- γ-YDS(010) surface (P2_1/c, #14), 10.8 Å film: DFT-r2SCAN ionization potential 6.7 eV
- ZnMgSSe(11-20) surface (P3m1, #156), 6.0 Å film: DFT-PBEsol calculated band gap 2.7 eV
- Al2CuAu(100) surface (P2_1/m, #11), 12.4 Å film: PET-MAD-S 1.6 (machine-learned potential) surface energy 1.2 J/m²
- GeSiN2O (P2_1, #4): DFT-PBEsol formation energy -1.1 eV per atom
- BiNaTe2(11-20) surface (R-3m, #166), 4.5 Å film: DFT-PBE ionization potential 4.8 eV
- TaTiS2Te2 (C2/m, #12), 2D sheet, 2 layers: PBE+D3(BJ) density of states within about 0.2 eV of the Fermi level 0.580 states/eV per atom
- AuNiMn2Sb2 (R3m, #160): DFT-PBEsol lattice constant a 4.281 Å, lattice constant c 21.33 Å, density 8.961 g/cm³, mean distance to the nearest neighbour 2.550 Å, shortest distance between two atoms 2.474 Å
- TaRu2Al (P4/mmm), (110) surface, 8.8 Å film: DFT-PBE surface energy 2.4 J/m²